Relaxed structures from a DFT study of interstitial O near the interface of amorphous HfO2 on amorphous In3GaZn2O8

They can include metastable forms and reference structures, such as a clean host or a free molecule. Learned potentials proposed many of the starting structures, and made any amorphous part.

A periodic cell (Ga20Hf80In60O321Zn40, charge -1, net moment 1 μB), relaxed in HSE06:
521
Lattice="11 11 0 -11 11 0 0 0 26.6804" pbc="T T T"
O 4.263 5.816 0.309
In 1.72 9.232 0.253
In -9.239 9.293 0.25
O 4.348 16.788 0.324
O -5.736 10.877 0.416
O -5.619 14.584 0.438
O 5.005 11.047 0.547
Ga 0.915 4.07 0.727
O -7.494 8.299 0.704
O 3.486 8.306 0.731
Zn -5.007 12.695 0.724
Ga 0.812 15.093 0.755
O -0.439 5.387 0.921
O -0.49 16.428 0.937
In -1.294 1.812 0.952
In -1.406 12.843 0.953
O 0.417 7.781 1.117
Zn 5.051 12.902 1.114
O 0.435 18.821 1.102
O -3.95 5.287 1.43
Zn -4.075 7.363 1.459
Zn 6.924 7.476 1.488
O 7.428 9.668 1.46
O -2.123 7.331 1.573
O -3.554 9.676 1.553
O -3.969 16.389 1.572
O -2.108 18.398 1.58
In -1.371 9.392 1.787
In -1.341 20.421 1.788
O 0.625 2.584 1.882
O 0.714 10.2 1.896
O -10.253 10.27 1.89
In 1.89 11.943 1.938
In -8.971 11.997 1.869
O 0.607 13.6 1.908
O 1.966 5.054 1.985
In -6.101 9.526 1.964
In 4.824 9.543 1.978
O 1.941 16.085 1.959
In 3.681 6.516 2.133
In 3.671 17.548 2.094
In -2.076 5.248 2.336
Zn 7.224 11.427 2.252
Zn -5.195 15.012 2.339
Ga 0.743 6.439 2.387
O 3.549 13.163 2.437
In -2.091 16.317 2.406
Ga 0.748 17.496 2.397
O -1.706 11.419 2.482
O 9.242 11.411 2.476
O -7.433 13.194 2.537
O 6.448 13.289 2.509
Zn 5.948 15.134 2.453
O -4.479 13.17 2.577
Zn -3.699 11.274 2.678
O -1.806 3.198 2.778
O -5.605 7.62 2.771
O 5.364 7.666 2.785
O -1.795 14.246 2.772
O -7.827 10.416 2.878
O 3.102 10.431 2.953
Zn 3.03 3.821 3.33
O 2.117 7.35 3.268
Zn 3.018 14.841 3.25
O 2.139 18.393 3.253
O 4.607 16.042 3.438
O 4.633 5.048 3.469
O 5.771 10.735 3.541
O -0.494 5.959 3.655
In 1.531 9.239 3.69
O -5.266 10.619 3.679
O -0.474 17.017 3.669
In 1.577 20.303 3.671
Zn -6.739 11.91 3.815
O -0.747 9.092 3.885
Zn 4.21 11.871 3.853
O -0.712 20.125 3.885
In 0.016 3.37 4
Zn 7.777 13.429 3.963
Zn -3.187 13.516 3.982
In 0.021 14.355 4.003
O -3.101 5.613 4.228
O 0.635 1.326 4.347
O 0.671 12.288 4.317
O -3.046 16.664 4.311
In -1.036 11.112 4.532
In 9.949 11.133 4.523
In 5.789 6.557 4.65
In -5.241 6.562 4.66
In -1.762 7.371 4.662
In -1.747 18.429 4.683
O 1.839 4.012 4.805
O 1.859 14.995 4.755
O -3.721 8.06 4.916
O 7.279 8.113 4.853
O -2.989 11.652 4.911
O 8.012 11.677 4.944
In 6.618 9.944 5.305
In -4.394 9.87 5.425
O -7.534 12.257 5.514
O 3.469 12.328 5.52
O -1.196 3.691 5.645
O -1.184 14.667 5.649
O 3.839 6.908 5.686
O -9.149 9.288 5.733
O 1.834 9.291 5.742
O -3.911 14.101 5.698
O 7.067 14.088 5.676
O 3.823 17.892 5.685
Ga -2.906 4.648 5.847
Ga -2.891 15.665 5.888
In 2.607 5.278 6.241
In 2.598 16.25 6.224
O 4.729 9.713 6.317
In -9.475 12.14 6.257
In 1.528 12.108 6.262
O -4.689 5.498 6.35
O -6.258 9.664 6.44
O -4.679 16.51 6.366
O -1.103 7.904 6.547
Ga -7.669 8.447 6.528
Ga 3.346 8.47 6.512
O -0.352 11.014 6.537
O 10.65 11.015 6.539
O -1.098 18.918 6.574
Ga -6.758 11.386 6.934
Ga 4.255 11.404 6.919
In -3.374 12.422 6.928
In 7.62 12.419 6.945
Zn -5.487 14.592 6.886
Zn 5.507 14.588 6.872
Zn 0.311 9.149 6.979
Zn 0.326 20.166 6.975
O -3.521 10.364 7.235
O 7.417 10.357 7.198
O -5.43 12.555 7.397
O 5.564 12.572 7.407
O 3.837 4.253 7.504
O -2.201 5.301 7.457
O 1.017 5.507 7.5
O 3.83 15.245 7.497
O -2.176 16.29 7.488
O 1.018 16.486 7.49
In -0.429 3.966 7.66
In -0.422 14.947 7.676
O 0.841 2.246 7.928
Ga -1.86 7.034 7.936
O -8.28 11.285 7.938
O 2.731 11.272 7.915
O 0.845 13.228 7.927
Ga -1.854 18.032 7.951
O -1.93 2.297 8.068
O -1.929 13.29 8.069
Zn -4.63 6.041 8.168
O 2.813 8.103 8.245
Zn -4.646 17.051 8.179
O 2.788 19.089 8.257
In -0.71 11.557 8.575
In 10.301 11.565 8.565
O 7.533 7.546 8.742
O -3.472 7.551 8.735
O -4.667 15.071 8.819
O 6.33 15.073 8.812
O 0.469 9.748 8.866
O 0.472 20.749 8.874
Zn 1.468 6.714 8.985
Zn 1.462 17.7 8.981
In -3.97 9.656 9.111
In 7.027 9.656 9.084
O -0.604 7.01 9.289
O -0.595 18 9.299
Zn -5.569 12.32 9.416
Zn 5.421 12.317 9.419
Zn -8.867 12.912 9.359
Zn 2.126 12.915 9.365
In 4.304 4.453 9.55
In -8.396 9.771 9.532
In 2.612 9.773 9.525
In 4.302 15.454 9.539
O -5.975 10.388 9.585
O 5.011 10.384 9.574
In -2.983 3.34 9.742
O 9.031 10.027 9.734
O -3.706 12.244 9.747
O 7.287 12.236 9.73
O -0.976 4.222 9.786
O -5.74 6.408 9.824
O 5.264 6.409 9.834
O -1.966 10.029 9.753
In -2.979 14.341 9.751
O -0.967 15.212 9.8
O -7.013 13.443 9.892
O 3.98 13.445 9.892
O 2.658 5.641 10.248
O 2.653 16.633 10.248
Ga -0.507 8.784 10.259
Ga -0.506 19.786 10.26
O -0.582 1.184 10.516
O -0.579 12.186 10.523
O 1.318 8.016 10.707
O 2.309 11.43 10.743
O 1.313 19.012 10.718
Ga -1.215 5.888 10.772
O -8.687 11.432 10.752
Ga -1.208 16.886 10.78
In -4.01 7.036 10.986
In 6.999 7.044 10.988
In 3.768 7.168 11.134
In 3.762 18.163 11.127
O 1.643 2.949 11.181
O -3.005 5.251 11.163
O -4.36 9.054 11.173
O 6.64 9.062 11.156
O 1.642 13.945 11.189
O -2.998 16.255 11.164
O -1.851 7.643 11.324
In -2.474 11.572 11.269
In 8.521 11.565 11.251
O -1.847 18.646 11.328
O -7.434 9.129 11.521
O 3.567 9.134 11.532
Ga -5.844 10.115 11.545
Ga 5.158 10.117 11.536
In -0.397 3.016 11.573
In -0.394 14.013 11.592
O -2.492 2.691 11.762
Zn -10.252 11.369 11.845
O -2.488 13.696 11.777
Zn 0.752 11.366 11.851
In -7.443 12.906 11.924
In 3.552 12.905 11.926
O 4.038 4.055 12.11
In 2.024 4.767 12.101
O -0.209 9.669 12.081
O 4.035 15.049 12.114
In 2.025 15.764 12.108
O -0.213 20.674 12.081
O -0.136 5.219 12.157
O -5.581 11.874 12.228
O 5.415 11.872 12.223
O -0.132 16.219 12.168
O -5.609 6.735 12.543
O 5.399 6.745 12.545
In 1.309 8.305 12.778
In 1.303 19.304 12.782
Zn -2.971 4.191 12.9
Zn -2.959 15.204 12.906
O -2.936 10.689 13.044
O 8.056 10.691 13.03
O -0.186 1.504 13.148
In -1.892 8.779 13.079
In -1.892 19.786 13.081
O 2.59 6.579 13.157
O -0.185 12.494 13.161
O 2.582 17.577 13.165
Ga 4.962 5.094 13.27
Ga 4.963 16.084 13.273
O -8.385 12 13.565
O 2.609 11.995 13.563
O -5.808 9.841 13.651
O 5.199 9.849 13.672
O -0.314 7.476 13.849
O -4.612 15.106 13.8
O 6.381 15.086 13.807
O 1.216 3.917 13.937
O 1.22 14.912 13.947
O -0.316 18.479 13.86
Zn -5.143 8.038 13.981
Zn 5.861 8.04 13.99
O -3.283 7.733 14.098
O 7.721 7.737 14.103
Hf -4.649 11.406 14.212
Hf 6.348 11.415 14.212
Zn -7.631 10.357 14.326
Zn 3.368 10.359 14.331
O -1.813 4.574 14.406
Hf -0.044 5.564 14.359
O -1.806 15.584 14.418
Hf -0.034 16.567 14.368
O 2.229 8.763 14.63
O 2.226 19.764 14.632
Hf 1.178 2.019 14.675
Zn -1.224 11.72 14.711
Zn 9.777 11.727 14.693
Hf 1.181 13.015 14.689
O 4.312 5.306 15.005
O 4.305 16.296 15.005
O -5.781 12.935 15.086
O 5.199 12.923 15.102
Hf 3.114 6.997 15.338
Hf 3.117 17.994 15.337
O -10.524 10.94 15.377
O 0.484 10.942 15.395
O -2.942 11.467 15.407
O 8.061 11.471 15.384
Zn -2.726 6.73 15.584
Zn -2.709 17.728 15.583
O -0.562 2.436 15.663
O -6.122 7.971 15.674
O 4.876 7.977 15.68
O -0.562 13.435 15.665
O 1.471 5.896 15.8
Hf -5.176 14.911 15.771
Hf 5.804 14.903 15.781
O 1.479 16.893 15.81
O -5.178 10.745 16.148
O -1.008 5.956 16.233
O 5.859 10.767 16.189
O -8.543 13.394 16.207
O 2.453 13.363 16.234
O -0.994 16.952 16.247
O -7.902 10.72 16.28
O 3.118 10.707 16.289
Hf -1.756 3.863 16.427
O -4.073 5.464 16.386
O -3.517 13.828 16.397
O 7.467 13.819 16.39
Hf -1.737 14.868 16.443
O -4.052 16.463 16.39
Hf -9.643 9.73 16.669
Hf 1.367 9.736 16.689
Hf -6.678 12.221 16.816
Hf 4.331 12.209 16.851
O 7.629 7.949 17.066
O -3.37 7.954 17.069
O 2.439 7.827 17.224
Hf -5.204 8.944 17.2
Hf 5.797 8.936 17.209
O 2.443 18.826 17.224
Hf -3.217 11.949 17.331
Hf 7.768 11.927 17.314
O -6.349 14.413 17.328
O 4.634 14.398 17.344
O -0.226 8.302 17.379
O -0.22 19.294 17.381
O 0.121 4.133 17.584
Hf 0.63 6.428 17.622
O 0.149 15.124 17.593
Hf 0.651 17.424 17.636
O -1.539 10.708 17.683
O 9.452 10.699 17.665
Hf 1.997 3.333 17.887
Hf 2.031 14.325 17.91
O -1.774 2.099 18.232
O -2.373 4.681 18.2
O -1.742 13.105 18.24
O -2.353 15.675 18.219
O -5.09 12.272 18.272
O 5.934 12.28 18.326
Hf -1.967 19.819 18.347
Hf -3.93 6.037 18.352
O -5.696 7.401 18.437
O 5.306 7.399 18.446
Hf -1.97 8.83 18.354
Hf -3.916 17.027 18.355
O -6.513 9.901 18.529
O 4.489 9.906 18.538
O -3.793 10.049 18.517
O 7.21 10.033 18.528
O -9.732 10.68 18.458
O 1.289 10.689 18.477
O -7.662 12.901 18.64
O 2.173 5.197 18.694
O 3.361 12.889 18.686
O 2.189 16.194 18.709
O 0.872 2.146 19.087
O 0.901 13.155 19.129
Hf -0.532 0.587 19.217
Hf -0.51 11.585 19.233
O -5.004 15.801 19.328
O 5.971 15.811 19.316
Hf -0.964 3.707 19.422
Hf -7.351 8.168 19.445
Hf -5.783 13.996 19.409
Hf -0.928 14.704 19.435
O -0.318 5.918 19.486
O -2.67 7.212 19.503
Hf 3.645 8.165 19.451
Hf 5.233 14.003 19.458
O -0.296 16.899 19.506
O -2.648 18.198 19.494
O 1.536 7.754 19.764
O 1.537 18.745 19.761
O -0.964 9.503 19.992
Hf -5.108 10.72 20.034
Hf 5.894 10.713 20.038
Hf -8.524 11.685 20.048
O -0.988 20.494 19.998
Hf 2.499 11.687 20.103
O -4.154 13.407 20.389
O 6.821 13.446 20.514
Hf 1.527 5.803 20.621
Hf 1.545 16.801 20.639
O -1.189 1.969 20.688
O -2.303 4.529 20.717
O 3.639 6.569 20.686
O 4.514 12.047 20.736
O -6.505 12.063 20.675
O -1.165 12.968 20.706
O -2.261 15.528 20.738
O 3.644 17.555 20.67
O -8.289 9.747 20.754
O 2.722 9.739 20.774
O -5.943 9.042 20.909
O 5.068 9.039 20.92
O 0.466 4.023 21
O -10.382 11.204 20.977
O 0.637 11.207 21.009
O 0.504 15.009 21.035
Hf -1.704 6.37 21.139
O -6.699 14.715 21.126
Hf 0.709 9.09 21.211
O 4.306 14.698 21.167
Hf -1.693 17.372 21.151
Hf 0.713 20.095 21.192
O -3.689 10.62 21.387
O 7.318 10.652 21.388
O -8.733 12.961 21.633
O 2.305 12.939 21.726
O 0.108 7.007 21.863
Hf -3.55 14.47 21.9
O 0.12 18.002 21.876
Hf 7.491 14.495 21.997
Hf 0.296 2.169 22.059
O -2.95 7.629 22.115
Hf 0.328 13.164 22.077
O -2.995 18.625 22.073
Hf 4.376 5.475 22.268
Hf 4.4 16.505 22.258
O -4.582 5.214 22.393
O -4.594 16.194 22.382
O 2.239 5.615 22.518
O 2.258 16.653 22.545
Hf 3.917 9.139 22.634
Hf -7.094 9.168 22.633
Hf -6.901 13.159 22.601
Hf -2.804 9.548 22.717
Hf 8.219 9.527 22.655
Hf 4.157 13.158 22.671
O 1.982 8.556 22.832
O -0.784 9.421 22.809
O 1.968 19.583 22.833
O -0.771 20.394 22.793
O -4.83 13.287 23.047
O -2.125 5.368 23.066
O 4.214 11.04 23.133
O -6.765 11.068 23.076
O -2.132 16.446 23.09
O -2.117 2.628 23.281
O -6.194 7.392 23.273
O 4.875 7.37 23.284
O 6.193 13.363 23.265
O -2.195 13.677 23.254
O 4.031 15.055 23.65
O 0.507 0.719 23.675
O 0.602 11.689 23.738
O -6.945 15.015 23.652
O 0.407 3.29 23.785
Hf -3.706 6.577 23.815
Hf 1.358 6.854 23.824
O 0.37 14.248 23.819
Hf -3.77 17.594 23.777
Hf 1.345 17.883 23.832
O 8.615 10.912 24.245
O -3.644 8.598 24.32
O 7.312 8.645 24.258
O -2.359 10.971 24.254
O -7.971 12.749 24.376
Hf -1.343 15.218 24.538
Hf -1.292 4.238 24.569
Hf -3.62 12.733 24.601
O 3.195 12.829 24.567
Hf -0.508 10.279 24.705
Hf 7.543 12.702 24.681
Hf -0.482 21.261 24.682
O -7.181 9.259 24.845
O -4.791 11.001 24.763
O -0.054 5.918 24.921
O 3.76 9.207 24.857
O -0.081 16.927 24.909
O -5.237 5.811 24.992
O 2.837 6.333 24.982
O 6.138 11.2 24.971
O -5.244 16.743 25.03
O 2.821 17.339 25.045
Hf 1.169 1.942 25.201
O 0.571 8.516 25.245
Hf -6.795 11.242 25.218
O 0.613 19.529 25.238
Hf 4.12 11.128 25.28
Hf 1.144 12.924 25.271
O -2.965 3.498 25.497
O -2.548 6.184 25.49
O -5.709 13.278 25.485
O -3.04 14.532 25.458
O -2.603 17.251 25.513
Hf -6.492 7.431 25.584
Hf 4.482 7.375 25.613
Hf 3.841 15.365 25.615
Hf 4.075 4.216 25.668
Hf -3.758 9.878 26.12
Hf 7.315 9.88 26.065
O -0.087 0.566 26.179
O -0.373 3.149 26.196
O 2.265 3.508 26.246
O -0.195 11.617 26.212
O -0.451 14.163 26.22
O -1.682 20.162 26.209
Zn -4.246 4.69 26.304
O -1.708 9.172 26.256
O 2.135 14.545 26.263
Hf -0.958 7.118 26.368
O 5.249 14.202 26.409
Zn -4.024 15.918 26.393
Hf -0.951 18.13 26.371
O 6.076 8.284 26.536
O -8.514 11.319 26.509
O 2.348 11.299 26.497
O -4.902 8.231 26.582
O 7.997 11.959 26.633
O -3.179 12.058 26.632
